DFT results

When the reaction Ru(EtCp)(dmpd)* + O* → Ru(EtCp)* + CH3C(CH2)CHC(CH3)CH2O* on Ru(0001) precovered with 5.0 O per nm² (1.59 nm² cell, dmpd: 2,4-dimethylpentadienyl) is calculated with RPBE//rev-vdW-DF2 (remark: the path may rise further; only an estimate, as no saddle converged), the activation barrier with respect to the separately adsorbed reactants is 2.40 eV.

When the reaction CH3CH2OH* + Cl* → CH3CH2O* + HCl* on Ir(111) precovered with 7.8 Cl per nm² (supercell area of 1.03 nm²) is calculated with RPBE//rev-vdW-DF2 (remark: the layer rearranges into a higher form than its reference, and a lower one may exist; the barrier may be too high, as the path starts above the reactants' lowest state; the search may have missed a lower arrangement of the layer), the activation barrier with respect to the separately adsorbed reactants is 1.42 eV and the activation energy of the reverse reaction from the separately adsorbed products is 0.96 eV.

We ran rev-vdW-DF2 on the reaction Rh(MeCp)(chd)* + O* → Rh(chd)* + cyclo[C(CH3)(O)CHCHCHCH]* on Rh(100) (chd: 1,3-cyclohexadiene) (remark: this method missed its lab check; an adsorbed state has a lower form, perhaps behind a barrier; the path may rise further; only an estimate, as no saddle converged) and found that its activation barrier with respect to the separately adsorbed reactants is 0.39 eV.

When the reaction MoO2Cl2* + B* → MoO2Cl* + BCl* on Mo(110) precovered with 23.2 B per nm² (supercell area of 1.12 nm²) is calculated with rev-vdW-DF2 (remark: this method missed its lab check on clean surfaces' barriers; the barrier may be far too high, as the path may not begin at the reactant's lowest pose), the activation barrier with respect to the separately adsorbed reactants is 1.13 eV and the ΔΔE_TS (covered − clean, each vs. gas phase) is 2.46 eV.

When the elementary step MoO(OH)Br2(ads) + H(ads) → MoOBr2(ads) + H2O(ads) on the Si-terminated (110) surface of Mo5Si3 is calculated with rev-vdW-DF2 (remark: this method missed its lab check; only an estimate, as no saddle converged), the activation barrier with respect to the separately adsorbed reactants is 1.82 eV.